With ωB97M-V/C-PCM//B3LYP-D4, we obtain for the aqueous cleavage of the Si-H bond of Si(OSiH3)3-H (a cluster model of silicon's native oxide) by OH⁻ with N(CH3)4⁺ (3 further explicit waters, etchant at 1 mol/L, its parts already together, associative path) (remark: this method missed its lab check) a Gibbs free energy barrier at 25 °C (largest rise from the reactants or any preceding minimum) of 57.9 kJ mol⁻¹ and a log10 of the reaction rate per bond in 1/s from the Eyring equation at 25 °C with the preassociated etchant complex at 1 M of 2.6.
Calculations on initially bare m-ZrO2(-111) at an oxygen replacement density of 5.3 nm⁻², with 2 Cl taking the place of each O (1.33 nm² cell) with r2SCAN+rVV10 (remark: a rebuilt layer, which a real surface needn't reach; from a provisional projection) yield an average Zr-O back-bond ICOHP before surface modification (bonds that stay intact, surface Zr that receives 1 added Cl) of -4.14 eV and a final-state average ICOHP of the unbroken back bonds to O of surface Zr atoms having 1 added Cl neighbors of -4.19 eV.